First-principles data

r2SCAN ΔSCF on r2SCAN+rVV10 geometries run on bare (110)-oriented tungsten surface, surface W atom (bonded to H and 10 W; level with the adsorbate-free surface's top heavy atom; one of 6 alike) beside reacted GeH4 (split into GeH (on W) and 3 × H (on W)), adsorbate coverage of 0.88 per nm² (remark: its lab check passed, but had no case like this; other products may be lower) finished: BE(W 4f7/2) relative to the Fermi edge with single-line experimental calibration = 31.20 eV, W 4f7/2 core-level shift with respect to the substrate line = -0.19 eV, initial-state contribution to the substrate-referenced tungsten 4f7/2 binding-energy shift = -0.01 eV, W 4f7/2 final-state shift vs. the substrate line = -0.18 eV